We ran RPBE//r2SCAN+rVV10 on the etch step *RuCl + *Cl → RuCl2(g) (the Ru is an adatom, and takes Cl from the terrace) on (110) RuAl with 4.0 Cl nm⁻² on its terrace (1.00 nm² surface cell) (remark: not checked against measurements; its electronic state is in doubt; r2SCAN+rVV10's magnetism here may be an artefact) and found that its ΔE_reaction (product adsorbed, most stable form found) is 0.39 eV.
When the elementary step CCCH₂CH₂C(O)O* + * → CCCH₂CH₂CO* + O* on Ir(100) is calculated with RPBE//rev-vdW-DF2 (remark: not checked against measurements), the reaction energy for separately adsorbed reactants and products is 0.02 eV.
We ran r2SCAN+rVV10//rev-vdW-DF2 on dissociation of adsorbed cyclo[CH(CH₃)CH₂CH₂CH₂CH₂] into cyclo[C(CH₃)CH₂CH₂CH₂CH₂]* and H* on Rh(100) (remark: not checked against measurements) and found that its reaction energy for separately adsorbed reactants and products is -0.20 eV.
When the reaction CF4* → CF3* + F* on Pt(111) is calculated with RPBE//rev-vdW-DF2 (remark: not checked against measurements), the reaction energy for separately adsorbed reactants and products is 0.86 eV.
When the etch step (*O)2SiF2 + HF(g) + NH3(g) → (*O)SiF3 + *OH + NH3(g) (HF breaking the Si-O back bond, with NH3 as the proton's relay) on α-quartz SiO₂(0001) surface with 9.7 F atoms/nm² (1.44 nm² surface cell) is calculated with rev-vdW-DF2//r2SCAN+rVV10 (remark: not checked against measurements), the E(separated products) − E(separated reactants) is 0.00 eV, the ΔE on going from isolated reactants to isolated products at the preferred site among those tested is -0.32 eV and the energy of the adsorbed products relative to the separated reactants is -0.70 eV.
When Cu(CF₃C(O)CC(CF₃)O)(ads) → Cu(ads) + CF₃C(O)CC(CF₃)O(ads) on θ-CuAl₂(101) (Al/Cu-terminated) is calculated with r2SCAN+rVV10//rev-vdW-DF2 (remark: this method puts whole depositions too far uphill), the reaction energy for separately adsorbed reactants and products is -0.25 eV.